Calculated properties

Task: estimate the r²SCAN result for MgZr₆Sn [P6̄m2, #187].
Answer: heat of formation -0.19 eV atom⁻¹

Task: estimate the r²SCAN result for Ba₂YBiO₆ [R3̄, #148].
Answer: calculated density 7.00 g cm⁻³, E_compound − E_competing phases -92 meV per atom and cohesive energy (E_coh) 5.43 eV atom⁻¹

Task: estimate the r²SCAN result for a Tl₂Cu₂SnS₄(001) slab [Ibam, #72] (remark: may be polar).
Answer: surface energy σ 0.53 J/m2

Q: What does r2SCAN+rVV10 give for a Pt₅ZnAs(112) slab [P4/mmm, #123]?
A: The electron work function is 5.30 eV.

Q: What does r²SCAN give for Ca₂₃Hf₄MoO₃₂ [Cmmm, #65]?
A: The B_0 is 111 GPa.

Task: estimate the r²SCAN result for MgHfRh₂ [P4/mmm, #123].
Answer: B_0 153 GPa

Q: What does PBEsol give for LiSr₇Al₁₆Si₁₆O₆₄ [P1, #1]?
A: The heat of formation is -2.99 eV atom⁻¹.

Task: estimate the r²SCAN result for a Pt₅HgP(112) slab [P4/mmm, #123].
Answer: surface energy σ 1.33 J/m2